First-principles data

When CdZnSn2O6 (R3) (R3 site ordering, fraction of unlike pairs = 23%) is calculated with GGA-PBE, the energy relative to the R3 order with 46% unlike pairs is 59.69 meV/atom.
We ran r²SCAN on Li2NbSbO6 (R3) (R3 site ordering, fraction of unlike pairs = 100%) (remark: doubtful: it includes the strain energy of another functional's geometry) and found that its energy relative to the R3 order with 46% unlike pairs is -66.54 meV/atom.